Computed values

| Crystal | System | Theory | Remark | Nuclear quadrupole interaction constant C_Q(¹¹⁵In) [MHz] |
|---|---|---|---|---|
| low-density a-InGaZnO4 model with ρ = 4.75 g·cm⁻³ | In atom (bonded to 5 O at 2.08 to 2.25 Å), quenched structure 4, no defects | HSE06 on r2SCAN geometries | such values missed their lab check, which had only other elements; a learned potential made the glass | -190 |